Mo(NtBu)2(NMe2)2 adsorbed on α-cristobalite SiO2(101) with 4.9 single silanols per nm², molecular adsorbate, areal density 0.61 nm⁻²; r2SCAN+rVV10; net Bader charge of the adsorbate 0.13 e; ΔE_vac on adsorption -1.09 eV